DFT results

We ran PET-MAD-S 1.6 (machine-learned potential) on the PdSnS(010) surface (space group Pca2₁) (film 18.3 angstroms in thickness) and found that its surface energy per unit area is 0.87 J m⁻².

We ran rev-vdW-DF2 on the La₃W₂N₆(101) surface (space group I4/mmm) (film 11.7 angstroms in thickness) (remark: doubtful: it includes the strain energy of another functional's geometry) and found that its surface energy per unit area is 1.51 J m⁻².

We ran r2SCAN on the (100) surface of CaNi2SiAs (space group I4mm) (7.9 Å film) and found that its surface energy per unit area is 1.29 J m⁻².

We ran SevenNet-0 (machine-learned potential) on the Co₃Ni₂(112̄0) surface (space group R3̄m) (film 6.1 angstroms in thickness) and found that its surface energy per unit area is 2.16 J m⁻².

When the Hf₃Zn₂In(110) surface (space group P4/mmm) (film 8.5 angstroms in thickness) is calculated with PBEsol, the surface energy per unit area is 1.70 J m⁻².

We ran HSE06 on the RbTiSe₂(001) surface (space group C2/c) (film 5.5 angstroms in thickness) and found that its surface energy per unit area is 0.54 J m⁻².

We ran r2SCAN on the UWC₂(001) surface (space group Pnma) (film 11.0 angstroms in thickness) and found that its surface energy per unit area is 3.15 J m⁻².

We ran LDA on the CdSnZn₂Te₄(100) surface (space group I4̄) (film 9.8 angstroms in thickness) (remark: doubtful: it includes the strain energy of another functional's geometry) and found that its surface energy per unit area is 0.38 J m⁻².

We ran PBEsol on the MgPt₂Zn₂Ga₂(112̄0) surface (space group R3̄m) (film 10.8 angstroms in thickness) and found that its surface energy per unit area is 1.21 J m⁻².

We ran HISS on the (001) surface of FeCoNi (space group Pnma) (7.4 Å film) (remark: doubtful: it includes the strain energy of another functional's geometry) and found that its surface energy per unit area is 1.46 J m⁻².

When the Ag₇In₃(100) surface (space group C2/m) (film 14.6 angstroms in thickness) is calculated with SevenNet-l3i5 (machine-learned potential), the surface energy per unit area is 0.58 J m⁻².

We ran r²SCAN-L on the La₅P₄S(100) surface (space group I4/mmm) (film 8.4 angstroms in thickness) (remark: doubtful: it includes the strain energy of another functional's geometry) and found that its surface energy per unit area is 1.24 J m⁻².